First-principles data

| Formula | Space group | Method | Remark | E<sub>f</sub> [eV atom⁻¹] | lab value |
|---|---|---|---|---|---|
| hafnium aluminum gallium nitride Hf<sub>6</sub>AlGa<sub>2</sub>N<sub>3</sub> | C2/m | DFT-r2SCAN | - | -1.1 | - |
| molybdenum selenide MoSe<sub>2</sub> | P-3m1 | RPA@r2SCAN | doubtful: it includes the strain energy of another functional's geometry | -0.5 | MoSe2 (P63/mmc): formation enthalpy -234.4 kJ/mol (298 K, fluorine combustion calorimetry) |